First-principles data

At the r²SCAN level, a (110)-oriented Li2ClF surface in P4/mmm, no. 123 (16.5 Å film) shows an ionization potential (IP) of 7.82 eV.

According to PBEsol, a (001)-oriented intermetallic Pd2Ni3 surface in Immm, no. 71 (6.6 Å film) has a magnetic moment of 0.59 Bohr magnetons per atom.